Q: What does PBEsol on HSE06 geometries give for interstitial Ir in alpha-quartz SiO2 (P3221) (charge 0, spin 1/2, about C1 symmetry)?
A: The summed spin population Σρ(Ir) is 0.83 electrons, the summed spin population Σρ(O) is 0.17 electrons and the summed spin population Σρ(Si) is 0.00 electrons.

Q: What does r2SCAN on HSE06 geometries give for Ir on Ti's site in rutile TiO2 (P42/mnm) (charge +2, spin 3/2, about D2h symmetry)?
A: The summed spin population Σρ(Ir) is 1.47 electrons, the summed spin population Σρ(O) is 1.50 electrons and the summed spin population Σρ(Ti) is 0.03 electrons.